{"compound": "Sc3BeC2H2F", "space_group": "P63mc, No. 186", "method": "r²SCAN", "density [g/cc]": 3.33, "ΔE vs. competing phases [meV/atom]": 46, "energy of cohesion [eV/atom]": 5.24}
{"compound": "AgSbTe", "space_group": "P-1", "method": "r²SCAN+rVV10", "density [g/cc]": 6.58, "energy of cohesion [eV/atom]": 2.84, "electronic density of states at the Fermi level N(E_F) [per eV per atom]": 0.03}
{"compound": "VPO4·2H2O", "space_group": "P21/c, No. 14", "method": "r²SCAN+U", "density [g/cc]": 2.67, "ΔE vs. competing phases [meV/atom]": 5}
{"compound": "Rh3Si5", "space_group": "C2/m, No. 12", "system": "treated as non-magnetic", "method": "r²SCAN", "density [g/cc]": 6.23, "energy of cohesion [eV/atom]": 5.46, "electronic density of states at the Fermi level N(E_F) [per eV per atom]": 0.164}
{"compound": "LaTaCuSi", "space_group": "Amm2, No. 38", "method": "r²SCAN", "density [g/cc]": 8.42, "ΔE vs. competing phases [meV/atom]": 147, "energy of cohesion [eV/atom]": 5.49, "electronic density of states at the Fermi level N(E_F) [per eV per atom]": 0.63}
{"compound": "CsFeSiO4", "space_group": "F-43m, No. 216", "method": "r²SCAN+U", "density [g/cc]": 3.60}
{"compound": "Nd2Pd3Sb4", "space_group": "P21/m, No. 11", "method": "r²SCAN+rVV10", "density [g/cc]": 8.73, "ΔE vs. competing phases [meV/atom]": 24, "electronic density of states at the Fermi level N(E_F) [per eV per atom]": 0.43}
{"compound": "Sr3PtTe4", "space_group": "P-1, No. 2", "method": "r²SCAN", "density [g/cc]": 5.86, "ΔE vs. competing phases [meV/atom]": 273, "energy of cohesion [eV/atom]": 3.87}